Calculated properties

Task: estimate the hybrid DFT (HSE06) result for an oxygen divacancy in hexagonal lanthanum sesquioxide (charge -2, spin 1, on the O site with 6 La at a mean 2.73 Å and the O site with 4 La at a mean 2.39 Å, about Cs symmetry, nucleus: La with 6 O at 2.35 to 2.77 Å, 3.74 Å from the atom with the most spin) (remark: hardly checked against measurements for such a metal; the orbital term is left out, and may be large; the isotropic part lacks core polarization).
Answer: A_iso(¹³⁹La) 59.9 MHz and axial component T of the ¹³⁹La A-tensor (A∥ = a_iso + 2T) 7.78 MHz